Calculated properties

With r²SCAN+D3(BJ), we obtain for HfGeO4 in I41/amd a mean electronic relative permittivity of 3.990, a long-wavelength refractive index (mean over directions) of 1.998 and a birefringence (extraordinary less ordinary index) of 0.102.
With MACE-MPA-0 (machine-learned potential), we obtain for Ti6SeO5 in No. 189 a volume of 10.8 Å³/atom.
Calculations on MnTe2 in No. 164 (in the unit cell of VTe2) with r²SCAN+rVV10 yield a lowest optical phonon at the zone centre (negative if imaginary) of 87.36 cm⁻¹.
Calculations on BaPdGeSi2 in No. 107 with HSE06 yield a volume of 20.4 Å³/atom.